1. a-InGaZnO (In:Ga:Zn = 3:1:1), O atom (bonded to 3 In and 1 Zn; 3.05 Å from the defect) at an O vacancy (charge 0; the missing O was bonded to 3 In and 1 Ga; nearest metals In at 1.7 Å, Ga at 1.7 Å, In at 2.6 Å, In at 2.8 Å and In at 3.5 Å): r2SCAN (remark: not checked against measurements; a learned potential made the glass; with the core hole its sign may differ) initial-state ΔBE(O 1s) vs. the O mean in the defect-free film -0.20 eV, initial-state O 1s core-level shift (CLS) from the same atom's binding energy in the pristine structure 0.01 eV
2. monoclinic ordered Hf<sub>0.5</sub>Zr<sub>0.5</sub>O<sub>2</sub> (Pc), W replacing Hf (W<sub>Hf</sub>), μ<sub>tot</sub>(q = 0) = 2 μB, μ<sub>tot</sub>(q = -1) = 3 μB: HISS mass-weighted atomic displacement between the relaxed 0 and -1 charge states 4.19 amu^½ Å, largest atom displacement on changing charge state, 0/-1 0.31 angstrom
3. gamma-InSe (R3m), O in an interstitial position (O<sub>i</sub>): HSE06 r<sub>min</sub>(O–In), charge state q = 0 2.00 angstrom
4. Si<sub>0.5</sub>Ge<sub>0.5</sub>(100)-(2×1):Cl (1 Cl per dimer atom), reaction Cl* + SiH4 → H* + SiH3Cl, 1.22 nm² supercell: r2SCAN+rVV10 (remark: this method missed its lab check on barriers; one random arrangement of the alloy) reaction barrier from the adsorbed state 1.33 eV, apparent activation energy relative to the separated reactants 1.20 eV
5. gallium zinc oxide (amorphous, 2 Ga per 1 Zn), Zn atom (neighbours O at 1.96, 1.98, 1.98, 2.02 and 2.36 Å; nearest metal Ga at 3.07 Å; 2.06 Å from the defect) at an O vacancy holding one H (charge 0; as H on metal; the missing O was bonded to 2 Ga and 1 Zn; nearest metals Ga at 1.6 Å, Ga at 1.8 Å, Zn at 2.1 Å, Ga at 3.2 Å and Ga at 3.3 Å): HSE06 on r2SCAN geometries (remark: a learned potential made the glass; this form is never the stable one in HSE06) spin-up minus spin-down s-electron count in the atomic PAW sphere -0.001 electrons, atomic p spin population (PAW sphere) -0.001 electrons, n<sub>d</sub>↑ − n<sub>d</sub>↓ in the atom's PAW sphere 0.001 electrons
6. MoO<sub>2</sub>Cl adsorbed on O-precovered Mo(110) with 8.0 O atoms per nm², surface cell area 1.12 nm²: rev-vdW-DF2 (remark: the layer rearranges into a higher form than its reference, and a lower one may exist) shortest Mo(adsorbate)–Mo(surface) bond length 2.60 angstrom, closest Cl(ads)–Mo(surf) contact 2.58 angstrom, closest O(ads)–Mo(surf) contact 2.05 angstrom, d(Mo–Cl) in the adsorbate 2.36 angstrom, max. Mo-O bond length (adsorbate) 1.90 angstrom
7. a-InGaZnO (In:Ga:Zn = 1:1:4), O atom (bonded to 2 In and 1 Ga; 3.30 Å from the defect) at an O vacancy (charge 0; the missing O was bonded to 1 In, 1 Ga and 1 Zn; nearest metals In at 1.9 Å, Zn at 2.0 Å, Ga at 2.0 Å, Zn at 3.2 Å and Zn at 3.3 Å): LAK on r2SCAN geometries (remark: such values missed their lab check; a learned potential made the glass; it may ionize in a larger cell) C_Q (e²qQ/h) of ¹⁷O 3.67 MHz
8. reaction of Zr(OH)<sub>3</sub>(OSi(OH)<sub>3</sub>) with HF in water to yield SiF(OH)<sub>3</sub> and Zr(OH)<sub>4</sub>, undissociated solutes at 1 mol L⁻¹ in pure water, no explicit solvent molecules: r2SCAN-D4/SMD//B3LYP-D4 (remark: checked against only a few measurements; the continuum hydrates HF too weakly) free energy of reaction ΔG<sub>r</sub> (T = 25 °C) -25.3 kJ mol⁻¹
9. 4H-SiC (P6<sub>3</sub>mc), pair made of P replacing Si and a C monovacancy (P<sub>Si</sub>–V<sub>C</sub>), 4H polytype, charge +2, spin 1/2, on the quasi-cubic site of C and the quasi-cubic site of Si, about C3v symmetry, nucleus: Si with 4 C at 1.87 to 1.93 Å, 3.05 Å from the atom with the most spin, mean of 3 alike: r2SCAN on HSE06 geometries ∫(ρ↑ − ρ↓) dV over the atom's Voronoi cell 0.019 electrons
10. Al + In system (two neutral atoms in free space), different orbitals for different spins, lowest state found: scalar-relativistic r2SCAN total spin squared ⟨S²⟩ at an interatomic distance of 0.5 Å 0.00, total spin squared ⟨S²⟩ at an interatomic distance of 0.6 Å 0.00, total spin squared ⟨S²⟩ at an interatomic distance of 0.7 Å 0.00, total spin squared ⟨S²⟩ at an interatomic distance of 0.8 Å 2.01, total spin squared ⟨S²⟩ at an interatomic distance of 0.9 Å 2.01, total spin squared ⟨S²⟩ at an interatomic distance of 1 Å 2.01
11. CH<sub>3</sub>C* dissociation to CH<sub>2</sub>C* + H* on Si-terminated RhSi(011), a MnP-type structure indexed with b < a < c: r2SCAN+rVV10//rev-vdW-DF2 (remark: not checked against measurements) ΔE<sub>r</sub> (each adsorbed species calculated separately) -0.19 eV
12. HCl on the (101) surface of α-cristobalite SiO<sub>2</sub> carrying 4.9 Si–H groups per nm², coverage 0.61 × 10¹⁴ cm⁻², molecular state: r2SCAN+rVV10 Q<sub>Bader</sub>(adsorbate), net -0.01 e, adsorption-induced vacuum level shift 0.20 eV
13. beta-Si3N4 (P63/m), C on Si's site next to interstitial O, charge -1, spin 1/2, about C1 symmetry, nucleus: C with 1 O at 1.22 Å and 2 N at 1.42 to 1.43 Å, part of the defect, 3.2 Å from the atom with the most spin: DD-PBE0 on HSE06 geometries (remark: this charge is never the stable one) carbon-13 contact hyperfine coupling -0.19 MHz, ¹³C anisotropic hyperfine parameter b (A∥ = a + 2b) 0.44 MHz, ∫(ρ↑ − ρ↓) dV over the atom's Voronoi cell 0.000 electrons
14. gaseous MoH4⁻, quartet, anion of: molybdenum tetrahydride: ωB97X-D3(BJ) minimum center–ligand bond length r(Mo–H) 1.773 angstrom, maximum Mo–H distance (central atom to ligand) 1.784 angstrom, smallest angle subtended at molybdenum by two bonded hydrogen atoms 85 deg, maximum H–Mo–H valence angle 125 deg
15. amorphous Ga<sub>2</sub>O<sub>3</sub>, H atom (neighbours Ga at 1.68 Å (which has 2 O), Ga at 1.90 Å (4 O); nearest O at 2.32 and 2.45 Å) at an O vacancy holding one H (charge -1; as H on metal; the missing O was bonded to 4 Ga; nearest metals Ga at 1.2 Å, Ga at 1.5 Å, Ga at 3.2 Å, Ga at 3.4 Å and Ga at 3.4 Å): HSE06 on r2SCAN geometries (remark: such values missed their lab check, which had only other elements; a learned potential made the glass; metals trap two of the electrons, and in HSE06 such forms are almost never as stable as charge +1) electric quadrupole coupling constant C_Q of the ²H nucleus 0.065 MHz, η (EFG) 0.27
16. wurtzite ZnS with Cd on 25% of the cation sites, stress-free, one quasi-random Zn36Cd12S48 cell, single domain: r2SCAN+rVV10 e33 (clamped-ion) -0.71 C/m², e33^int 1.01 C/m², elastic stiffness coefficient C33, clamped-ion contribution 171 GPa
17. α-GaN, Ge replacing N (Ge<sub>N</sub>), charge +2, spin 3/2, about C3v symmetry, nucleus: Ge with 4 Ga at 2.39 to 2.41 Å, part of the defect and with the most spin: DD-PBE0 on HSE06 geometries nuclear quadrupole coupling constant C<sub>Q</sub> of ⁷³Ge 0.98 MHz, ∫(ρ↑ − ρ↓) dV over the atom's Voronoi cell 1.258 electrons
18. 180° domain wall on (010) in ferroelectric orthorhombic Pca2_1 HfO<sub>2</sub> with Si substituted for Hf at the wall, defect of charge 0 at (0, 0, 0) in paraelectric parent coordinates, one per 53 Å² of Pbca-like wall, tetragonal pattern inverted, polar layers unshifted, oxygen traversing the cation plane as the wall advances: LDA on r2SCAN+rVV10 geometries (remark: not checked against measurements) energy barrier for the domain wall to step through the defect in the easier direction 0.428 eV, barrier to the wall stepping through the defect in the less favorable direction 0.789 eV, overall energy barrier for the domain wall to pass the defect, easier direction 1.164 eV, maximum cumulative energy rise as the domain wall passes the defect, harder direction 1.175 eV, ΔE‡ for motion of the undefected domain wall, same area of wall 0.840 eV
19. chlorine-on-oxygen substitutional defect in InGaZnO<sub>4</sub> (amorphous, low density, 5.24 g/cm³), O site, pre-defect bonds 1.84/1.84 Å to Ga and 2.04 Å to Zn, E<sub>F</sub> = E<sub>C</sub>, vs. ½Cl<sub>2</sub> and ½O<sub>2</sub>: r2SCAN (remark: a learned potential made the glass; not checked against measurements; one site in one model; in a larger cell the conduction band may take its electrons) formation energy in charge state -1 3.43 eV
20. cubic Sc<sub>2</sub>O<sub>3</sub>, pair made of N replacing O and an O monovacancy (N<sub>O</sub>–V<sub>O</sub>), charge -1, atom: O with 4 Sc at 2.06 to 2.17 Å, 2.8 Å from the defect: PBEsol ΔSCF on r2SCAN geometries (remark: such values missed their lab check) O 1s core-level shift relative to the perfect crystal -0.36 eV
21. Sn-N cleavage by F⁻(aq) in Sn(OH)<sub>3</sub>-NHSn(OH)<sub>3</sub> (oxidized Sn nitride surface, cluster model), 3 added explicit waters, c(etchant) = 1 mol/L, via initial addition of the new group to the metal: LC-ωPBE-D3(BJ)/SMD//B3LYP-D4 (remark: this method missed its lab check; the metal has fewer neighbors than in many solids, so may react far more easily than its film; the metal may hold too few waters; ωB97M-V's barriers on metals are below measured ones; forms with a further bridge, which can be much lower, were left out) effective activation Gibbs energy at 25 °C (maximum rise above the lowest preceding minimum, reactants included) 73.9 kJ mol⁻¹, lg(k/s⁻¹) per bond from Eyring theory at 25 °C and c(etchant) = 1 mol/L -0.2
22. thermal atomic layer deposition of Ru on Ru(0001) using [RuCl₂(CO)₃]2 and N₂H₄, doses: 10 Pa for 2 s then 100 Pa for 10 s, with 5 s purges: a mean-field microkinetic model on optB88-vdW//rev-vdW-DF2 (worse than guessing on published processes) (remark: this model missed its lab check; depends on steps whose barriers are unknown; the model has no sink for the precursor's carbon, so any that stays limits growth) ALD window lower temperature limit, 50–400 °C scan 275 °C
23. adsorbed N(CH<sub>3</sub>)<sub>2</sub> on the Co/Si-terminated (100) surface of CoSi, surface cell area 1.17 nm²: RPBE//rev-vdW-DF2 (remark: not checked against measurements) adsorbate formation energy, averaged over all adsorbates at 0.9/nm², with respect to CH<sub>4</sub>(g), NH<sub>3</sub>(g) and H<sub>2</sub>(g) 1.93 eV, adsorbate formation energy, averaged over all adsorbates at 1.7/nm², with respect to CH<sub>4</sub>(g), NH<sub>3</sub>(g) and H<sub>2</sub>(g) 1.96 eV, adsorbate formation energy, averaged over all adsorbates at 2.6/nm², with respect to CH<sub>4</sub>(g), NH<sub>3</sub>(g) and H<sub>2</sub>(g) 2.07 eV, adsorbate formation energy, averaged over all adsorbates at 3.4/nm², with respect to CH<sub>4</sub>(g), NH<sub>3</sub>(g) and H<sub>2</sub>(g) 2.18 eV, adsorbate formation energy, averaged over all adsorbates at 4.3/nm², with respect to CH<sub>4</sub>(g), NH<sub>3</sub>(g) and H<sub>2</sub>(g) 2.33 eV, adsorbate formation energy, averaged over all adsorbates at 5.1/nm², with respect to CH<sub>4</sub>(g), NH<sub>3</sub>(g) and H<sub>2</sub>(g) 2.71 eV
24. diamond cubic Si (Fd-3m), C-vacancy complex (C<sub>Si</sub>–V<sub>Si</sub>), charge -1, spin 1/2, about Cs symmetry, nucleus: Si with 4 Si at 2.35 to 2.36 Å, 3.81 Å from the atom with the most spin, mean of 2 alike: r2SCAN on HSE06 geometries ∫(ρ↑ − ρ↓) dV over the atom's Voronoi cell 0.038 electrons
25. the reaction MoO(OH)* → MoO2* + H* on Si-terminated tetragonal MoSi2(112): rev-vdW-DF2 oxygen-hydrogen distance in the activated complex (bond being broken) 1.35 angstrom, imaginary frequency of the transition state (magnitude, rigid slab) 1450 cm⁻¹, q<sub>ads</sub>(TS), net Bader charge -0.91 e, zero-point energy correction to the forward activation energy -0.14 eV
26. amorphous In-Ga oxide (In:Ga = 1:1), O atom (bonded to 1 In and 2 Ga; to 2 In and 2 Ga without the defect; 2.91 Å from the defect) at an O vacancy holding two H (charge 0; as two H on metals; the missing O was bonded to 2 In and 1 Ga; nearest metals Ga at 1.9 Å, In at 2.1 Å, In at 2.2 Å, Ga at 3.6 Å and In at 3.7 Å): r2SCAN (remark: not checked against measurements; a learned potential made the glass; with the core hole its sign may differ) initial-state ΔBE(O 1s) vs. the O mean in the defect-free film -0.39 eV, initial-state O 1s core-level shift (CLS) from the same atom's binding energy in the pristine structure -0.19 eV
27. reaction of the HF<sub>2</sub>⁻ anion with Ge(SiH<sub>3</sub>)(OH)<sub>2</sub>–SiH<sub>3</sub> (model compound for SiGe) that cleaves the Ge–Si linkage in water, no further explicit waters, etchant at 1 mol/L, associative path: ωB97M-V/C-PCM//B3LYP-D4 (remark: this method missed its lab check; with so few waters the separated reactants lie too high, so the etchant seems too reactive) Gibbs free energy of the reactant complex relative to the separated reactants at 25 °C 3.6 kJ mol⁻¹, activation free energy from the separated reactants to the first transition state (Ge–F bond formation) at 25 °C 45.2 kJ mol⁻¹, relative Gibbs energy of intermediate 1 (adduct, 25 °C, separated reactants = 0) 18.3 kJ mol⁻¹, ΔG(isolated reactants → transition state 2) for cleavage of the Ge–Si bond at 25 °C 112.0 kJ mol⁻¹, ΔG(separated reactants → Int2) at 25 °C, with the bond cleaved and a new substituent on the central atom 104.6 kJ mol⁻¹, Gibbs free energy of TS3 (2 H transfers) relative to the separated reactants at 25 °C 104.8 kJ mol⁻¹
28. near-interfacial oxygen vacancy in the Al<sub>2</sub>O<sub>3</sub>/GaN(0001) system, 4.8 Å deep in a-Al<sub>2</sub>O<sub>3</sub> on Ga-face GaN (0001), interface 1, 3 Al neighbours: HISS (remark: one site in one model; not converged with the cell's size; a lower structure may be missing; the same calculation in HSE06 missed its lab check) effective correlation energy U for defect charge q = +1 -1.10 eV
29. gaseous HfCl4(PH3), name: tetrachloro(phosphine)hafnium: binary-encounter-Bethe (BEB) theory on Hartree-Fock orbitals with an ωB97M-V threshold (remark: not checked against measurements; Hartree-Fock's electronic state may differ from DFT's) 100 eV total electron ionisation (EI) cross-section 19.0 Å², 200 eV total electron ionisation (EI) cross-section 14.7 Å², 500 eV total electron ionisation (EI) cross-section 8.47 Å², 1000 eV total electron ionisation (EI) cross-section 5.09 Å²
30. dissociative ionization of gaseous CF<sub>3</sub>CO by electron impact to give CF<sub>3</sub> + CO⁺ + 2 e⁻, parent molecule: trifluoroacetyl radical: PBE0-D3(BJ)//ωB97X-D3(BJ) (remark: not checked against measurements) 0 K thermochemical threshold energy 14.44 eV
31. V (Im-3m), C trapped at a vacancy, vacancies in equilibrium, under 1 bar each of CH4 and H2, if no compound forms: r2SCAN (remark: not checked against measurements; run without spin, though r2SCAN would give the crystal moments) log10 of the carbon solubility (atoms per host atom) at 100 °C -19.7, log10 of the carbon solubility (atoms per host atom) at 400 °C -8.0, log10 of the carbon solubility (atoms per host atom) at 800 °C -2.4
32. pristine (001) facet of m-HfO<sub>2</sub>, C atom (in CH3O; bonded to 3 H and O) of reacted MeOH (split into CH3O (on Hf) and H (on O)), adsorbed at a surface density of 0.95 × 10¹⁴ per cm²: r2SCAN ΔSCF on r2SCAN+rVV10 geometries (remark: its lab check passed, but had no case like this; the surface is metastable, as it has a lower form; other products may be lower) C 1s BE (vs. E<sub>vac</sub> of the adsorbate-free surface, one-point calibration to experiment) 291.78 eV